Computed values

crystal; space group; system; method; energy above rivals once emptied of H [meV per atom]
Na₂CdH₄; Fddd; element: H; PBE; -3
BaAuH₃; P4/mbm; element: H; r²SCAN; 27
LaGa2H; P3m1; element: H; PBE; -67